ordered Si0.5Ge2.5P4 (No. 9) was studied in PET-OMat-S+D3(BJ) (machine-learned potential) (remark: without LO-TO splitting), where its top zone-centre optical mode equals 515 cm⁻¹.